Computed values

WC run on Ag2NiPt6Fe3 (space group C2/m) (remark: doubtful: it includes the strain energy of another functional's geometry) finished: energy of mixing ΔE_mix (reference states: FePt2Ni and FePt2Ag, both in space group P4/mmm) = 8.289 meV per atom